crystal	space group	functional	remark	mixing energy relative to Ti2V2C3 and Ti2V2Si3 in the C2/m structure [meV/atom]
Ti2V2Si2C	#8	r²SCAN	doubtful: the cell and its end members may not have kept one structure	99.31